Simulation summary

According to HSE06, a single N-for-O substitution in an amorphous oxide with cation composition In:Ga:Zn = 2:2:1 (EF at the CB minimum, chemical potentials set to half the N₂ and O₂ energies, oxygen site previously 1.84 Å from Ga, 2.02 Å from Zn and 2.09 Å from In) (remark: a learned potential made the glass; not checked against measurements, and a related check on crystals missed; a single hole may be bound too weakly; one site in one model) has a ΔEf (charge 0) of 4.56 eV.

At the PBEsol ΔSCF on r2SCAN+rVV10 geometries level, a Si atom (in Cl4Si2; bonded to 3 Cl and Si) of the adsorbed product of the step O-Si(SiCl3)Cl2* + H → O-Si(SiCl3)Cl* + HCl (earlier: Si2Cl6 binds at O-H and loses Cl as HCl; SiCl3 = trichlorosilyl) on α-cristobalite SiO₂(101) with 4.9 Q³ silanols/nm² (coverage 0.61 × 10¹⁴ cm⁻²) (remark: its lab check passed, but had no case like this; the product may have lower forms) shows a BE(Si 2p3/2) relative to E_vac of the surface prior to adsorption (single-line experimental calibration) of 108.22 eV and a Si 2p3/2 relative binding energy (substrate line set to zero) of -0.19 eV.